Computed values

Formula; Symmetry; Case; Functional; Result
CsY2F7; Cmmm; -; AK13; "one-third of the trace of the high-frequency dielectric tensor 2.084; static refractive index n(0) averaged over directions 1.444"
tetragonal LiAgWO4; I-4; -; PBEsol; "calculated density 5.527 g/cc; mean distance to the closest neighbouring atom 1.891 Å; length of lattice vector a 5.041 Å; cell length c 8.574 Å; ⟨d⟩ from the W site to its 4 NNs 1.797 Å"
monoclinic Ti6C3S2; C2/m; -1% (100) biaxial strain; HSE06; "electronic density of states near the Fermi level (within about 0.4 eV) 0.359 states/eV per atom; elastic strain energy 2.546 meV atom⁻¹; average in-plane normal stress (+ tensile, − compressive) -3.193 GPa"
WCu3; I4/mmm; -; BEEF-vdW; E_f 0.48 eV/atom